Calculated properties

Q: What does HSE06 give for tetragonal Mn₂ZrGe₄O₁₂ in No. 125?
A: The calculated energy band gap is 3.39 eV.

Task: estimate the r2SCAN+U+rVV10 result for tetragonal Cs₂PbCrBr₆ in No. 139.
Answer: calculated energy band gap 0.08 eV

Q: What does HSE06 give for trigonal CsScSnCl₆ in No. 149?
A: The calculated energy band gap is 4.21 eV.

Task: estimate the HSE06 result for monoclinic NaNi₂Mo₂O₁₀H₃ in No. 12.
Answer: calculated energy band gap 4.44 eV

Q: What does HSE06 give for triclinic La₁₂SnGe₄S₂₈ in No. 1?
A: The calculated energy band gap is 2.36 eV.

Q: What does r2SCAN give for BaRu2Ga9 in P6/mmm?
A: The calculated energy band gap is 0.00 eV.

As measured, AlP (F-43m) has a band gap of 2.45 eV (300 K).
Q: What does GW (G₀W₀@r2SCAN) give for 2H-AlP?
A: The calculated energy band gap is 3.04 eV.

Q: What does HSE06 give for monoclinic SrSnGeO₅ in No. 15?
A: The calculated energy band gap is 4.35 eV.

Q: What does HSE06 give for orthorhombic Pb₄Ti₂Ta₂O₁₃ in No. 44?
A: The calculated energy band gap is 2.57 eV.

Task: estimate the HSE06 result for triclinic Zn₂Co₃O₈ in No. 2.
Answer: calculated energy band gap 2.15 eV

Task: estimate the r2SCAN+U result for Sr5La5CuNi4O20 in P1.
Answer: calculated energy band gap 0.05 eV

Q: What does HSE06 give for Y2Pd2O7 in Fd-3m?
A: The calculated energy band gap is 2.66 eV.